formula; symmetry; case; method; calculated band gap [eV]
AsCaHZn; P3m1; -; DFT (PBE); 1.15
CaB2S4; I-4; -; DD-RSH-CAM; 5.06
O6Ra3Sn; Cmmm; -; hybrid DFT (HSE06); 3.40
SrAc2Te4; C2/m; -; hybrid DFT (HSE06); 2.24
BeMnO4Si; P21; -; r2SCAN+U; 3.64
AcBa2BiO6; Pc; -; hybrid DFT (HSE06); 3.60
CaO8S2Sr; Amm2; start: r²SCAN; GW (G0W0 from r2SCAN); 9.47
LiMgPdSn; F-43m; -; DFT (PBE); 0.00
CsO6RbTa2; C2/m; -; hybrid DFT (HSE06); 5.15
As2CsLaLi2; P-3m1; -; hybrid DFT (HSE06); 1.44
BaO6PdSi2; I4/mmm; -; r2SCAN+rVV10; 1.83
Mg2PtAg; Fm-3m; -; DFT (PBE); 0.00
Hf3O10Sr4; I4/mmm; -; DD-r2SCANH with spin-orbit coupling; 6.46
La3O10Re2; C2/m; -; DFT (PBE); 0.10
Na2Cd3Pb; P63/mmc; -; DFT (r2SCAN); 0.00
CoFe3O6; P-1; -; hybrid DFT (HSE06); 2.56